crystal	space group	case	method	energy of formation [eV per atom]	measured
Hg₂CdSeS₂	Cmc2₁, orthorhombic	-	HSE06+D3	-0.40	-
cubic mercury telluride	F4̄3m, cubic	-	r²SCAN	-0.20	formation enthalpy = -0.165 eV/atom (298 K)
Ba₉Ca₁₇PdO₂₇	Cm, monoclinic	spin polarization neglected	r2SCAN0	-2.86	-
Y2TcAl3	P63/mmc	-	r²SCAN	-0.56	-
Y11Ni4Zn9	Cmmm	-	r²SCAN	-0.39	-
CeIn2Bi	P4/mmm	-	r²SCAN	-0.57	-
NaTmTe2	R-3m	-	r2SCAN+rVV10	-1.54	-
TbCu2Ga2	P4/nmm	-	r²SCAN	-0.49	-
1T-PtSe2	P-3m1	-	optB86b-vdW	-0.38	-
Lu₂₄Cu₂₃AlO₇₂	P1̄, triclinic	-	r2SCAN+U	-2.31	-
Ti₃SbN	Pm3̄m, cubic	-	r²SCAN	-0.98	-
Sc4SbTe3	I4/mmm	-	r2SCAN+rVV10	-1.27	-
Sr₄Nb₃O₁₀	P2₁/c, monoclinic	-	r2SCAN+rVV10	-3.14	-
indium(I) tetrafluoroborate	Pnma, orthorhombic	-	r2SCAN+rVV10	-2.74	-
Al₃₂Sb₁₆P₁₅N	I4̄, tetragonal	-	HSEsol	-0.45	-
Hf₅TaC₄	C2/m, monoclinic	-	LDA	-0.79	-
Ba₃Cu₄Sb₄	C2/m, monoclinic	-	r²SCAN	-0.68	-
La₇InAl₇HfO₂₄	Cm, monoclinic	-	r2SCANh	-3.44	-
Sr3SeO6	R-3	-	r²SCAN	-2.29	-
PbSn2Ge	I-42d	-	r2SCAN+rVV10	0.11	-
Bi₈CuIn₃Nb₄O₂₈	P1, triclinic	-	r²SCAN	-1.88	-
Zr3SnO8	P1	no spin	r²SCAN	-3.24	-
Ti3AuO	Pm-3m	-	r²SCAN	-1.42	-
CsNdCdTe3	Cmcm	-	r2SCAN+rVV10	-1.32	-
Zr₂TiO₆	P4₂/mnm, tetragonal	-	r²SCAN	-3.54	-
PrHf₂F₁₁	Ibam, orthorhombic	-	r²SCAN	-4.21	-
Sn₈Si(SCN)₇NSF₈	Cm, monoclinic	-	HSE06+D3	-0.57	-
brownmillerite Sr₂In₂O₅	-	-	r2SCAN+rVV10	-2.42	-
Ra3Ir2O9	R-3c	-	r²SCAN	-1.85	-
Y₄MgCdGe₄	P4/mbm, tetragonal	-	r²SCAN	-0.85	-
Mg₈CoAl₁₅O₃₂	R3̄m, rhombohedral	-	r²SCAN	-3.17	-
indium(III) chloride	Cmcm, orthorhombic	-	r²SCAN	-1.30	InCl3 (C2/m): formation enthalpy = -128.4 kcal/mol, or -1.392 eV/atom (298 K)